reaction MoCpN(CO)* → MoCpN* + CO* on Mo(110) by rev-vdW-DF2 → Mo-C bond length in the transition state (breaking bond) 2.83 Å, imaginary frequency of the transition state (magnitude, rigid slab) 47 cm^-1, Bader charge on the adsorbate in the transition state (net) -1.43 e, ZPE correction to the forward barrier 0.00 eV
reaction MoH2(Cp)* → MoH2* + (Cp)* on Si-terminated Mo3Si(110) by rev-vdW-DF2 → Mo-C bond length in the transition state (breaking bond) 2.46 Å, imaginary frequency of the transition state (magnitude, rigid slab) 77 cm^-1, Bader charge on the adsorbate in the transition state (net) -0.59 e, ZPE correction to the forward barrier -0.09 eV
the reaction Mo(cyclo[CCHCHCHCH])(Cp)* → Mo(Cp)* + cyclo[CCHCHCHCH]* on Si-terminated tetragonal MoSi2(112) by rev-vdW-DF2 → Mo-C bond length in the transition state (breaking bond) 3.17 Å, imaginary frequency of the transition state (magnitude, rigid slab) 93 cm^-1, Bader charge on the adsorbate in the transition state (net) -0.63 e, ZPE correction to the forward barrier -0.01 eV
dissociation step MoN(CO)2(ad) → MoN(CO)(ad) + CO(ad) on β-Mo2N(001) with mixed Mo/N termination by rev-vdW-DF2 (remark: the barrier may be far too high, as the path may not begin at the reactant's lowest pose; the saddle is mainly another motion than the bond's breaking) → Mo-C bond length in the transition state (breaking bond) 2.55 Å, imaginary frequency of the transition state (magnitude, rigid slab) 47 cm^-1, Bader charge on the adsorbate in the transition state (net) -2.39 e, ZPE correction to the forward barrier -0.04 eV